Simulation summary

| crystal | symmetry | system | functional | remark | nuclear quadrupole coupling constant (NQCC) of gallium-69 [MHz] | spin density integrated over the atom's Voronoi cell [electrons] |
|---|---|---|---|---|---|---|
| β-gallium sesquioxide | - | Mg substitutional on Ga complexed with a S substitutional on O, charge 0, spin 1/2, on the O site with 3 Ga at a mean 1.91 Å and the Ga site with 6 O at a mean 2.00 Å, about C1 symmetry, nucleus: Ga with 3 O at 1.81 to 1.83 Å and 1 S at 2.21 Å, 2.21 Å from the atom with the most spin | r2SCAN on HSE06 geometries | this charge is never the stable one | 22.3 | -0.001 |
| wurtzite GaN | P63mc | Al on Ga's site next to interstitial F, charge 0, spin 1/2, about Cs symmetry, nucleus: Ga with 4 N at 1.94 to 1.95 Å, 1.94 Å from the atom with the most spin, mean of 2 alike | r2SCAN on HSE06 geometries | this charge is never the stable one | 18.2 | -0.007 |
| InGaZnO4 | P2/m | N on O's site next to N on O's site, Ga and Zn ordered in rows, charge -1, spin 1/2, on the O site with 2 Ga and 2 Zn at a mean 2.03 Å and the O site with 2 Ga and 2 Zn at a mean 2.03 Å, about C1 symmetry, nucleus: Ga with 2 N at 1.87 to 1.94 Å and 2 O at 1.90 to 1.98 Å, 1.94 Å from the atom with the most spin | PBEsol on HSE06 geometries | - | -37.6 | -0.005 |